- Sn3Si in P3m1: PBE energy of formation 0.13 eV/atom
- tetragonal ordered Ba$_{0.5}$Sr$_{0.5}$RuO$_{3}$ in No. 123: MACE-MPA-0 (machine-learned potential) energy of formation -1.88 eV/atom